Calculated properties

DD-r²SCANH predicts that Ga$_{2}$STe$_{2}$ (#44) has a computed electronic band gap of 2.48 eV.

GLLB-SC predicts that TlCdPCl$_{6}$ (#149) has a computed electronic band gap of 4.02 eV.

WC predicts that RuSn$_{2}$ (#140) ((110) plane strained biaxially by +2%, remaining dimensions unchanged) has a computed electronic band gap of 0.00 eV.

DFT-PBEsol predicts that Cd2STe (P-4m2) (+3.6% uniaxial strain along [100]) has a computed electronic band gap of 0.39 eV.